## GaN (gallium(III) nitride), interstitial oxygen, charge 0, atom: O with 1 N at 1.46 Å and 2 Ga at 1.81 to 1.95 Å, part of the defect
HSE06 ΔSCF on r²SCAN geometries results
remark: such values missed their lab check
O 1s core-level binding energy shift relative to substitutional O on the N site in charge state +1: -0.72 eV

## am-HfO2 with a surface OH concentration of 6.7 per nm², O atom (bonded to C and Hf; accepting an H bond from O) of intact adsorbed Hf(OMe)4, coverage 0.84 per nm²
PBEsol ΔSCF on r²SCAN+rVV10 geometries results
remark: not checked against measurements; one small patch, and a learned potential made the glass
binding-energy shift ΔE_b of the O 1s photoemission peak, with O attached to C and Hf in gaseous hafnium(IV) methoxide as the reference: -0.93 eV